{"formula": "TaNi2Ru", "sg": "#123", "xc": "r²SCAN", "cell volume per atom [A^3/atom]": 13}
{"formula": "MgGeTeO6", "sg": "#149", "xc": "r²SCAN", "crystal density [g cm⁻³]": 5.47, "energy above the convex hull of competing phases [meV per atom]": -2, "cohesive energy [eV per atom]": 4.56}
{"formula": "Sm2In3Sn3", "sg": "#47", "xc": "r²SCAN+rVV10", "bulk modulus [GPa]": 65}
{"formula": "chalcopyrite CuGaS2", "case": "(102) surface", "xc": "r²SCAN+rVV10", "γ_surf [J/m^2]": 0.8}